DFT results

DFT (LDA) run on ordered Mg₀.₅Zn₀.₅Se (10-10) surface (No. 186), 10.8 Å film finished: EA = 4.39 eV